DFT results

zirconium diboride (No. 191), AlB₂ prototype, [0001] tensile loading, all other stresses zero / r2SCAN meta-GGA / ρv² of the slowest elastic wave at 25% elongation 52.4 GPa
platinum (No. 225), under uniaxial tension along [111], all other stress components relaxed / r2SCAN meta-GGA (remark: a lower, probably false magnetic state was set aside; past the first instability in r2SCAN) / ρv² of the slowest elastic wave at 5% elongation -5.7 GPa / ρv² of the slowest elastic wave at 7.5% elongation -22.6 GPa / ρv² of the slowest elastic wave at 12.5% elongation -41.0 GPa / ρv² of the slowest elastic wave at 20% elongation -52.9 GPa
Be (P63/mmc), in shear on (0001) along [1-100], other stresses relaxed / r2SCAN meta-GGA / minimum eigenvalue of the acoustic tensor at 12.2% shear strain 45.3 GPa
titanium nitride (No. 225), pure shear stress on the (111) plane in the [11̄0] direction / r2SCAN meta-GGA (remark: past the first instability in r2SCAN) / minimum eigenvalue of the acoustic tensor at 21% shear strain 44.5 GPa